Calculations on Rb3TcH6 (space group Fm-3m, cubic) with PET-OMat-S (machine-learned potential) yield an enthalpy of formation of -0.07 eV per atom.
Calculations on Ca3V2O7 (space group I4/mmm, tetragonal) with PBEsol yield an enthalpy of formation of -2.86 eV per atom.
Calculations on In2TeSe (space group P-6m2, hexagonal) with PET-OMat-S+D3(BJ) (machine-learned potential) yield an enthalpy of formation of -0.37 eV per atom.
Calculations on Nb3WPt4Si4 (space group Pm, monoclinic) with r2SCAN yield an enthalpy of formation of -0.72 eV per atom.